At the r2SCAN level, amorphous W₃₉Si₂₃N₃₈ with one added Ag atom (relaxed from the largest voids, site-averaged) (remark: not checked against measurements; a learned potential made the glass; an estimate, as the glass settled further at some sites) shows a solution energy with bulk silver as the reference state of 0.94 eV. At the r2SCAN level, Zn_Nb in Nb (Im3̄m) (remark: not checked against measurements) shows an E_sol(Zn) vs. bulk Zn of -0.04 eV. According to PBEsol on r²SCAN geometries, Ge_Ni in Ni₃Si (Pm3̄m) (remark: not checked against measurements) has a defect formation energy of dissolved Ge, chemical potentials fixed by bulk Ge and bulk Ni of 0.55 eV. At the optB86b-vdW on r²SCAN geometries level, Crᵢ in Ti₂N (P4₂/mnm) (remark: not checked against measurements) shows an E_sol(Cr) vs. bulk Cr of 4.28 eV. According to optB86b-vdW on r²SCAN geometries, Irᵢ in Nb₄N₃ (I4/mmm) (remark: not checked against measurements) has an E_sol(Ir) vs. bulk Ir of 4.47 eV. At the optB86b-vdW on r²SCAN geometries level, Be on N's site in MoN (Pnma) (remark: not checked against measurements; the perfect host can distort, which makes this less sure) shows an E_sol(Be) vs. bulk Be and N₂ of 2.95 eV. According to r2SCAN, S at a vacancy trap on the Ti sublattice of TiSi₂ (Cmcm) (S adjacent to 8 Si, relative to the defect-free crystal and gas-phase S₂, pure Ti as reservoir for the removed Ti) (remark: not checked against measurements) has a dissolution energy neglecting zero-point vibrations of 4.15 eV and a ZPE-corrected solution energy of 4.18 eV. At the PBEsol on r²SCAN geometries level, amorphous Y₂Si₂O₇ with one added La atom (net charge +1, Fermi energy at midgap, cell average over ground-state sites) (remark: not checked against measurements; a learned potential made the glass) shows a solution energy with bulk lanthanum as the reference state of -2.55 eV and a solution energy relative to a free La atom of -7.29 eV. According to r²SCAN+rVV10, one CO2 molecule in amorphous GeSe2 (at one cell's lowest site, centred 1.73 Å from the nearest atom of the undisturbed glass, closest contact O to Se 3.04 Å) (remark: not checked against measurements; a learned potential made the glass; counted from a lower form of the glass) has an insertion energy (from the gas phase, negative when bound) of -0.44 eV and a change in zero-point energy on dissolution of 0.02 eV. At the RPBE on r²SCAN geometries level, Fe on Os's site in OsAl (Pm-3m) (rich limits set by the pure elements or spontaneous vacancies, ignoring other compounds) (remark: not checked against measurements) shows a solution energy of Fe under Os-rich conditions, relative to bulk Fe of 0.27 eV and a solution energy of Fe under Al-rich conditions, relative to bulk Fe of -0.45 eV. At the PBEsol on r²SCAN geometries level, Osᵢ in AlV₂C (P6₃/mmc) (remark: not checked against measurements) shows an E_sol(Os) vs. bulk Os of 3.53 eV. According to RPBE on r²SCAN geometries, Cd_Ta in Ta₄N₅ (I4/m) (element-rich limits at μi = μi(pure element) or where a vacancy formation energy reaches zero, other compounds neglected) (remark: not checked against measurements) has a solution energy of Cd under Ta-rich conditions, relative to bulk Cd of 4.66 eV and a solution energy of Cd under N-rich conditions, relative to bulk Cd of 2.89 eV. According to PBEsol on r²SCAN geometries, Sn on Ti's site in RuTi (Pm-3m) (rich limits set by the pure elements or spontaneous vacancies, ignoring other compounds) (remark: not checked against measurements) has a solution energy of Sn under Ru-rich conditions, relative to bulk Sn of -0.62 eV and a solution energy of Sn under Ti-rich conditions, relative to bulk Sn of 0.89 eV. According to HSE06 on r²SCAN geometries, amorphous Si₃N₄ with one added Ti atom (net charge +1, Fermi energy at midgap, cell average over ground-state sites) (remark: not checked against measurements; a learned potential made the glass; the guest binds to a flaw of the glass in some cells) has a solution energy relative to a free Ti atom of -4.81 eV. According to PBEsol on r²SCAN geometries, amorphous Y₂Si₂O₇ with one added Ir atom (charge state 0, averaged over the lowest-energy site in each cell) (remark: not checked against measurements; a learned potential made the glass; the glass settled further in some cells) has a solution energy with bulk iridium as the reference state of 4.26 eV and a solution energy relative to a free Ir atom of -4.11 eV. At the RPBE on r²SCAN geometries level, Cr_Al in Al₃Ru₂ (I4/mmm) (lowest-energy inequivalent site, rich limits bounded by the elemental phases or spontaneous vacancy formation, competing compounds not considered) (remark: not checked against measurements) shows a solution energy of Cr under Ru-rich conditions, relative to bulk Cr of 0.38 eV and a solution energy of Cr under Al-rich conditions, relative to bulk Cr of 1.50 eV. At the PBEsol on r²SCAN geometries level, Sb_Si in TaSi₂ (P6₂22) (remark: not checked against measurements) shows a defect formation energy of dissolved Sb, chemical potentials fixed by bulk Sb and bulk Si of 1.90 eV. According to DD-PBE0 on r²SCAN geometries, an extra Ba atom in porous organosilicate dielectric (SiCOH) with 2 CH3 : 3 Si (net charge +1, Fermi energy at midgap, cell average over ground-state sites) (remark: not checked against measurements; the glass is a bond-switching model) has a solution energy relative to a free Ba atom of -3.11 eV. According to r²SCAN+rVV10 on rescaled r²SCAN geometries, F at a vacancy trap on the C sublattice of MoC (P6̄m2) (F with 6 Mo and 8 C neighbors, including C vacancy formation, chemical potentials from gaseous F₂ for F and the pure element for C) (remark: not checked against measurements) has a dissolution energy neglecting zero-point vibrations of -0.82 eV and a solution energy E_sol with r²SCAN ZPE of -0.79 eV. At the PBEsol on r²SCAN geometries level, Ir_Hf in HfN (Fm3̄m) (element-rich limits at μi = μi(pure element) or where a vacancy formation energy reaches zero, other compounds neglected) (remark: not checked against measurements) shows a solution energy of Ir under Hf-rich conditions, relative to bulk Ir of 5.08 eV and a solution energy of Ir under N-rich conditions, relative to bulk Ir of 3.18 eV. At the r2SCAN level, Heᵢ in Al₃Ti (I4/mmm) (ground-state configuration, 1 Ti and 4 Al around He, gaseous He as reservoir) (remark: not checked against measurements) shows a dissolution energy neglecting zero-point vibrations of 3.50 eV and a ZPE-corrected solution energy of 3.61 eV. According to PBEsol on r²SCAN geometries, Ca_Al in Al (Fm3̄m) (remark: not checked against measurements) has an E_sol(Ca) vs. bulk Ca of 0.31 eV. According to PBEsol on r²SCAN geometries, amorphous Ru₇₀Ta₃₀ with one added B atom (relaxed from the largest voids, site-averaged) (remark: not checked against measurements; a learned potential made the glass) has a solution energy with bulk boron as the reference state of -1.03 eV and an E_sol at the saddle point of the easiest hop, referenced to bulk B of 0.10 eV. At the r2SCAN level, interstitial Ga in TaN (P-62m) (remark: not checked against measurements; may not be converged with the cell's size; it pushes an atom of N off its site) shows an E_sol(Ga) vs. bulk Ga of 7.95 eV.